DFT results

Q: What does r2SCAN+rVV10 give for the reaction O-Al(NMe2)2* + NH3 → O-Al(NH2)(NMe2)* + HNMe2 (co-reactant's ligand exchange; following O-H* + Al(NMe2)3 → O-Al(NMe2)2* + HNMe2; the grafted Al is bonded to one O and one OH of the surface) on (101)-oriented alpha-cristobalite SiO2 with a silanol number of 4.9 OH/nm2 (all single silanols) (periodic cell with a 1.63 nm² cross section) (remark: the saddle covers only a later part of the step)?
A: The Al-N distance at the transition state (a bond that the reaction forms) is 1.88 Å, the H-O distance at the transition state (a bond that the reaction forms) is 1.22 Å, the H-N distance at the transition state (a bond that the reaction forms) is 1.03 Å, the N-H distance at the transition state (a bond that the reaction breaks) is 1.26 Å, the O-H distance at the transition state (a bond that the reaction breaks) is 3.88 Å and the Al-N distance at the transition state (a bond that the reaction breaks) is 1.99 Å.